Computed values

Compound, Space group, Theory, Result
C15H18O5S2, "Cc, #9", r2SCAN+rVV10, "electrons per atom (filled shells, S 3p) 1.7; band centre from the valence band top (filled shells, S 3p) -6.56 eV"
HgNpCl5, P-1, r2SCAN+rVV10, "electrons per atom (filled shells, Hg 5d) 9.9; band centre from the valence band top (filled shells, Hg 5d) -5.51 eV; electrons per atom (filled shells, Np 6d) 2.1; electrons per atom (filled shells, Np 5f) 3.9; band centre from the valence band top (filled shells, Np 5f) -0.83 eV; electrons per atom (filled shells, Cl 3p) 5.3"
Br6 Rb2 Sn1 Zn1, "R-3, #148", r2SCAN+rVV10, "electrons per atom (filled shells, Sn 5p) 1.5; electrons per atom (filled shells, Br 4p) 5.6; band centre from the valence band top (filled shells, Br 4p) -2.42 eV"
Au1 Br8 Na6, "I4/mmm, #139", r2SCAN+rVV10, "electrons per atom (filled shells, Au 5d) 9.5; band centre from the valence band top (filled shells, Au 5d) -3.34 eV; electrons per atom (filled shells, Br 4p) 5.6; band centre from the valence band top (filled shells, Br 4p) -2.25 eV"